| crystal | symmetry | system | experiment | functional | remark | result |
|---|---|---|---|---|---|---|
| MoFePt2 intermetallic | P4/mmm, #123 | - | - | PBEsol | - | Poisson's ratio (Hill) 0.273; longitudinal acoustic velocity (polycrystalline average) 5.302 km s⁻¹; v_t (polycrystal) 2.965 km s⁻¹; Debye temperature (elastic) 406.2 K |
| BaSrOTe | P4/nmm, #129 | 1/1 SL | - | HSE06 | - | average electron effective mass 0.36 m_0 |
| HfSiC2 | Pmc2_1, #26 | - | - | r²SCAN | - | unit cell dimension a 3.339 Å; unit-cell parameter b 6.154 Å; cell length c 4.932 Å; D_calc 7.557 g/cm³; ⟨d_NN⟩ 1.946 Å; average bond length from Hf to its 4 closest atoms 2.177 Å |
| Fe2Pd3Au intermetallic | Cmmm, #65 | - | - | PBEsol | - | density of states within about 0.4 eV of the Fermi energy 0.828 states/eV per atom; spin polarization P close to the Fermi level -60.84 %; max. atomic spin moment m_s 3.006 μB |
| MgCu2SnSe2S2 | P2, #3 | 1/1 SL | - | MACE-MPA-0 (machine-learned potential) | - | average volume per atom 22.8 Å3/atom |
| UOTe | P4/nmm, #129 | - | a = 4.004, c = 7.491 Å (PbFCl type), density = 10.55 g/cm³ (tetragonal) | PBEsol | - | unit cell dimension a 3.936 Å; cell length c 7.383 Å; D_calc 11.08 g/cm³; ⟨d_NN⟩ 2.598 Å; average bond length from O to its 4 closest atoms 2.309 Å |
| Ta6AlGa intermetallic | Amm2, #38 | 1/1 SL | - | r²SCAN | doubtful: two programs disagree under PBEsol | optical constant k at λ = 589 nm 3.376; optical constant k at λ = 193 nm 2.388 |
| PbZrO3 (lead zirconium oxide) | Amm2, #38 | - | - | LAK | - | harmonic average of the effective mass of holes over crystal directions 0.629 m_0 |
| IrCo4Ni intermetallic | C2, #5 | - | - | PET-OMat-S (machine-learned potential) | - | average volume per atom 11.6 Å3/atom |
| Ta4VW intermetallic | Pmmm, #47 | 1/1 SL | - | r²SCAN | - | average volume per atom 16.9 Å3/atom |
| K2AlInSb2 (potassium aluminum indium antimonide) | P2_1/m, #11 | 4/4 SL | - | PBEsol | - | calculated band gap 0.19 eV |
| Ba2H2O2BrCl | P3m1, #156 | 1/1 SL | - | r²SCAN50 | - | calculated band gap 8.55 eV |